First-principles data

When missing O atom with N added, near the boundary of amorphous Al$_2$O$_3$ on amorphous InGaZnO$_4$ (in the amorphous Al$_2$O$_3$, 1.4 Å away from interface 2) is calculated with TASK (remark: one site in one model; shallow levels aren't counted; the passivant doesn't stay bonded at the defect; includes a wider rearrangement of the stack; a more oxidized form may be more stable; a charge that is stable in HSE06 wasn't tried in r2SCAN), the stable charge state at the a-InGaZnO$_4$ VBM is 5 e.
We ran HISS on Ga_Hf point defect close to the interface of amorphous HfO$_2$ on amorphous InGaZnO$_4$ (layer: amorphous HfO$_2$, distance from interface 2: 5.9 Å, bonded atoms: 7 O) (remark: one site in one model; shallow levels aren't counted) and found that its stable charge state at the a-InGaZnO$_4$ VBM is 1 e and its most stable charge state when E$_F$ lies at the CBM of a-InGaZnO$_4$ is -1 e.
When Zn on Si's site near the interface of amorphous SiO2 on amorphous InGaZnO4 (0.5 Å into the amorphous SiO2 from interface 2, at a site bonded to 4 O) is calculated with r2SCAN meta-GGA (remark: one site in one model; shallow levels aren't counted; includes a wider rearrangement of the stack), the stable charge state at the a-InGaZnO$_4$ VBM is 0.00 e and the most stable charge state when E$_F$ lies at the CBM of a-InGaZnO$_4$ is -2 e.